First-principles data

Q: What does r²SCAN give for magnesium (11-20) (P6₃/mmc, No. 194) (step-cut slab, t = 15.9 Å, 2D cell 5.14 × 10.99 Å, Mg atom nearest the vacuum)?
A: The shortest Mg-Mg distance is 3.074 Å.